r2SCAN+rVV10 run on CO2 on the chlorinated monoclinic HfO2 (-111) surface (Cl: 2.3 terminal, 6.9 bridging per nm²), adsorbed as the whole molecule, 0.76 per square nanometre finished: Bader charge on the adsorbate (net, positive for electron loss) = -0.01 e, vacuum level shift ΔE_vac due to adsorption = -0.01 eV
r2SCAN+SOC + Boltzmann transport run on SnP (space group I4mm) (remark: the same calculation in r2SCAN missed its lab check) finished: a-axis electron mean free path at 295 K, ρλ/ρph = 14.9 nm, electron mean free path in the c direction at 295 K, as the ρλ product over the electron-phonon resistivity = 14.9 nm, current-weighted electron mean free path along the a axis at 295 K = 15.5 nm, current-weighted electron mean free path along the c axis at 295 K = 14.2 nm